Calculated properties

orthorhombic O5 Ta2 (Pmmn) by BLYP => E − E(Cm) -81.75 meV atom⁻¹